DFT results

When ZrNi3Si2 (C2/m, monoclinic) is calculated with DFT-HSE06, the electronic DOS in a window of about ±0.4 eV centered on the Fermi energy is 0.384 states/eV per atom. We ran DFT-r2SCAN on Sr3Cd2SnGe (C2/c, monoclinic) and found that its electronic DOS in a window of about ±0.4 eV centered on the Fermi energy is 0.468 states/eV per atom and its configurational energy (Imm2 ordering taken as zero) is -2.945 meV per atom.